We ran ωB97X-D3(BJ) on gaseous InMe(acac) (name: (acetylacetonato)(methyl)indium) and found that its vibrational zero-point energy is 4.029 eV.
We ran ωB97X-D3(BJ) on gaseous SnMe2Cl2⁻ (doublet, anion of: dichlorodimethyltin) and found that its vibrational zero-point energy is 1.990 eV.